Calculations on a B interstitial defect (Bᵢ) in 4H-silicon carbide (4H polytype, charge +3, atom: C with 1 B at 1.74 Å and 4 Si at 1.93 to 2.05 Å, 1.7 Å from the defect) with r2SCAN ΔSCF (remark: such values missed their lab check) yield a core-level C 1s binding-energy shift (relative to the same site in the perfect crystal) of 2.19 eV, a core-level C 1s binding-energy shift (relative to the mean over C's sites in the perfect crystal) of 2.22 eV, an initial-state part of the C 1s shift (relative to the same site in the perfect crystal) of 2.30 eV and a final-state (screening) part of the C 1s shift (relative to the same site in the perfect crystal) of -0.11 eV.
Calculations on the gas-phase reaction [SnEt2]2 → 2 SnEt2 with a collision-limit estimate on ωB97M-V//PBE0-D3(BJ) (remark: not checked against measurements) yield a log10 of an upper bound on the high-pressure rate constant in s⁻¹ (200 °C) of 5.0, a log10 of an upper bound on the high-pressure rate constant in s⁻¹ (300 °C) of 7.4 and a log10 of an upper bound on the high-pressure rate constant in s⁻¹ (400 °C) of 9.1.